DFT results

Compound & System & Functional & Remark & Relative change in interlayer spacing from the bulk value for cation layers 7 and 8 (layer 1 at the positive face of the polarisation) [%] \\
\hline
substrate-free ZrO2 film with a thickness of 8 cation layers, cut parallel to the (011) plane of the polar Pca21 crystal & c as polar axis, F⁻ bound to the positive polar surface and F on O sites of the negative one, areal density 1 per 38 Å² each & r2SCAN+rVV10 & not checked against measurements & -9.7 \\
substrate-free Hf0.5Zr0.5O2 film with a thickness of 8 cation layers, cut parallel to the (011) plane of the polar Pca21 crystal & spontaneous polarization along c, Hf/Zr/Hf/Zr plane sequence, 2 H2O/37 Å² adsorbed on each face, 1 H⁺/37 Å² shifted from the + face to the − face & r2SCAN+rVV10 & not checked against measurements & -4.2 \\